## β-molybdenum diboride
DFT-r2SCAN results
superconducting critical temperature T$_{c}$ at μ* = 0.10: 1.5 K
superconducting critical temperature T$_{c}$ at μ* = 0.16: 0.21 K

## TiW (Amm2, No. 38)
PBEsol with spin–orbit coupling results
superconducting critical temperature T$_{c}$ at μ* = 0.10: 4.9 K
superconducting critical temperature T$_{c}$ at μ* = 0.16: 2.1 K

## 1T-Ta2CS2 (P-3m1)
PBEsol with spin–orbit coupling results
superconducting critical temperature T$_{c}$ at μ* = 0.10: 2.2 K
superconducting critical temperature T$_{c}$ at μ* = 0.16: 0.68 K

## SrPdCuGe2 (No. 119)
DFT-r2SCAN results
superconducting critical temperature T$_{c}$ at μ* = 0.10: 3.0 K
superconducting critical temperature T$_{c}$ at μ* = 0.16: 1.4 K

## TaV$_{4}$W (F$\bar{4}$3m, No. 216)
DFT-r2SCAN results
superconducting critical temperature T$_{c}$ at μ* = 0.10: 0.00 K
superconducting critical temperature T$_{c}$ at μ* = 0.16: 0.00 K

## La3InGa2 (P4/mmm)
DFT-r2SCAN results
superconducting critical temperature T$_{c}$ at μ* = 0.10: 0.17 K
superconducting critical temperature T$_{c}$ at μ* = 0.16: 0.00 K

## BaRh$_{2}$P$_{2}$ (I4/mmm, No. 139)
DFT-r2SCAN results
superconducting critical temperature T$_{c}$ at μ* = 0.10: 2.8 K
superconducting critical temperature T$_{c}$ at μ* = 0.16: 0.97 K

## CaAg$_{8}$Zn$_{4}$ (I4/mmm, No. 139)
DFT-r2SCAN results
superconducting critical temperature T$_{c}$ at μ* = 0.10: 0.00 K
superconducting critical temperature T$_{c}$ at μ* = 0.16: 0.00 K